Fe4Rh3Pd [P4/mmm] by DFT-r2SCAN → E_f -0.17 eV per atom
La4NiTi2N7 [P4_2/mmc] by DFT-r2SCAN → shear modulus μ 61 GPa, Young modulus 159 GPa
HgSe2S4 [C2] by DFT-r2SCAN → E_f -0.01 eV per atom
Si3N4 [Pnma], (121) surface by DFT-r2SCAN → surface formation energy 2.06 J/m2; vs measured: Si3N4 (phase not stated): mean surface energy 1.8 J/m² (powder, clean, not oxidised)
Y3MnC4 [Immm] by DFT-r2SCAN → E_f -0.35 eV per atom
Zn2GaMoO5 [P3m1] by spin-polarised G0W0 from HSE06 (with r²SCAN+U's spin-orbit coupling added) → conduction band edge spin splitting (HSE06+G0W0 with SOC) 0.00 eV, QP band gap E_g (G0W0/HSE06, with SOC) 2.12 eV, energy of the lowest unoccupied d state above the CBM (G0W0 on HSE06, with SOC) 2.12 eV
MnFe4N5 [I-4m2] by DFT-r2SCAN → magnetic moment 0.00 Bohr magnetons per atom
Mo3Os2SiC [Fd-3m] by DFT-PBEsol → magnetic moment 0.00 Bohr magnetons per atom
Cu4FeAl3O8 [R-3m] by r²SCAN+U → magnetic moment 0.00 Bohr magnetons per atom
ScFe4Si2 [Pnnm], no spin by DFT-r2SCAN → atomic volume 12.2 Å3/atom
Li4Cd2InVS8 [P2] by DFT-HSE06 → calculated minimum vertical gap between the valence and conduction bands 2.16 eV
YRhOsS5 [C2/m] by r²SCAN+rVV10 → E_f -1.06 eV per atom